Formula, Space group, System, Method, "avg. 1NN radial relaxation around the defect (+ outward, − inward) [Å]", Maximum host-atom displacement Δr_max [Å]
Li2TaNbO6, R3, "neutral Li-on-Nb antisite, 40-atom cell", DFT-PBE, 0.109, 0.265